With CCSD(T)//ωB97X-D3(BJ), we obtain for the gas-phase dissociation GeMe2F2 → GeMe2F + F (remark: not checked against measurements) an energy required to break the bond at T = 0 K of 5.82 eV.
Calculations on an In atom (bonded to 6 O; 3.68 Å from the defect) at interstitial H (charge +1; as a hydroxyl; nearest metals Zn at 2.4 Å, In at 2.6 Å, Ga at 2.6 Å, In at 2.8 Å and In at 3.1 Å) in amorphous phase of In-Ga-Zn-O with 5:1:3 cation stoichiometry with LAK on r²SCAN geometries (remark: such values missed their lab check, which had only other elements; a learned potential made the glass; the sign means little, as η is near 1) yield a quadrupole coupling constant C_Q of ¹¹⁵In of 116 MHz.
Calculations on wurtzite Al0.67Sc0.33N with Zn on 2.08% of the cation sites and Hf on 2.08% of the cation sites (stress-free, one quasi-random Al30Sc16HfZnN48 cell) with r2SCAN meta-GGA (remark: the same calculation in r2SCAN+rVV10 missed its lab check) yield a squared thickness-mode coupling factor k_t² of 20.3 %.
Calculations on the gas-phase dissociative ionization e⁻ + Zr(CH2tBu)Cl3 → ZrCl3 + CH2tBu⁺ (rearranged) + 2 e⁻ with r²SCAN-D4//ωB97X-D3(BJ) (remark: not checked against measurements) yield a reaction threshold energy from thermochemistry at 0 K of 9.19 eV.
Calculations on interstitial Al in C (carbon) (No. 227) with HSE06 hybrid DFT (remark: a lower state may be missing; not converged with the cell's size; this method missed its lab check on levels) yield a full width at half maximum of the emission band at 300 K for electron capture at charge 0 of 0.44 eV.
With ωB97X-D3(BJ), we obtain for the saddle point for the gas-phase Rh(CH2CHCH2)(CO)2 + HCl → RhCl(CO)2 + CH3CHCH2 protonolysis reaction (singlet PES) an imaginary frequency magnitude of 1132 cm^-1, a length of the additional Rh-H bond between the two reactants of 1.83 Å, a Mayer bond order of the extra rhodium–hydrogen bond connecting the two reactant fragments of 0.21 and a sum of Hirshfeld atomic charges Σq over the fragment from reactant 1 of 0.27 e.
Calculations on the vapor-phase conversion of RhCl(CO) into RhH2Cl(CO) via H2 oxidative addition with ωB97X-D3(BJ) yield a Δ_rS(298 K, 1 bar) of -115.1 J/(mol K) and a ZPE contribution to the enthalpy of reaction of 16.8 kJ mol⁻¹.
With scalar-relativistic LDA, we obtain for an isolated F⁰–Si⁰ atom pair (lowest-energy state found, zero impact parameter, as a function of c.m. collision energy) (remark: not checked against measurements) a classical turning point at 1000 eV of 0.3288 Å and a classical turning point at 3000 eV of 0.1983 Å.
With r²SCAN+rVV10 with PBEsol's Born charges and ε∞, we obtain for perovskite BaTiO3 with 6 Zr for Ti in 8 formula units (one quasi-random cell, stress-free, space group P4mm, pseudocubic axes a ≤ b ≤ c, single domain at 0 K and fixed strain) (remark: this method missed its lab check; the cell is polar, so this may be a frozen ferroelectric's response; its symmetry isn't settled) an average total (electronic + ionic) dielectric constant of 85.8, a total (electronic + ionic) dielectric constant along a of 108, a zero-frequency dielectric constant for E ∥ b of 108 and a static dielectric constant along c of 40.7.
Calculations on AuLaSb (No. 194) (r2SCAN-optimized geometry) with DFT (PBEsol) (remark: without dispersion, so weakly bound layers or chains may lie too far apart; its Fermi surface is small, so slight doping could change this greatly) yield an average carrier speed at the Fermi level of 4.89 ×10⁵ m/s.
Calculations on a Zn atom (with a share of the trapped electrons; neighbours O at 1.92 and 1.95 Å; nearest metal Ga at 2.45 Å; 1.55 Å from the defect) at an O vacancy (charge 0; the missing O was bonded to 1 In, 1 Ga and 1 Zn; nearest metals Zn at 1.5 Å, Ga at 1.7 Å, In at 2.1 Å, Ga at 2.9 Å and Zn at 3.5 Å) in amorphous phase of In-Ga-Zn-O with 2:1:1 cation stoichiometry with r2SCAN meta-GGA (remark: a learned potential made the glass) yield an increase in s-electron count within the atomic sphere relative to the same atom without the defect of 0.10.
With scalar-relativistic r²SCAN, we obtain for an isolated Ti⁰–Rb⁰ atom pair (different orbitals for different spins, lowest state found) a ⟨S²⟩ at 1.2 Å of 3.76, a ⟨S²⟩ at 1.3 Å of 3.76, a ⟨S²⟩ at 1.4 Å of 3.76, a ⟨S²⟩ at 1.5 Å of 3.76, a ⟨S²⟩ at 1.6 Å of 3.77 and a ⟨S²⟩ at 1.8 Å of 3.78.
With B3LYP-D4/C-PCM, we obtain for the second transition state in the aqueous cleavage of the Si-Si bond of SiH2(OH)-SiF3 (a cluster model of silicon) by HF (3 further explicit waters, etchant at 1 mol/L, associative path; at this point: Si-Si breaks) a Si–Si distance to the leaving group of 3.183 Å and an imaginary frequency magnitude of 54 cm^-1.
With optB88-vdW//rev-vdW-DF2, we obtain for CH2NH on (110)-oriented tetragonal MoSi2 with a mixed Mo/Si terminating layer (remark: the same calculation in rev-vdW-DF2 missed its lab check on binding energies) a ΔG_ads (harmonic approximation, 200 °C, 10 Pa) of -0.72 eV, a ΔG_ads (harmonic approximation, 300 °C, 10 Pa) of -0.44 eV and a ΔG_ads (harmonic approximation, 400 °C, 10 Pa) of -0.17 eV.
With RPBE-D3//r²SCAN+rVV10, we obtain for acetic acid adsorbed on fluorinated anatase TiO2(101), with 5.2 terminal F and 5.2 bridging F per nm² (coverage 0.86 per nm², intact) (remark: not checked against measurements) an energy of adsorption, negative when adsorption is favorable of -0.29 eV.
Calculations on the gas-phase dissociative electron attachment e⁻ + Sb(OEt)2 → Sb(OEt) + OEt⁻ with CCSD(T)//ωB97X-D3(BJ) (remark: not checked against measurements) yield a reaction threshold energy from thermochemistry at 0 K of 1.25 eV.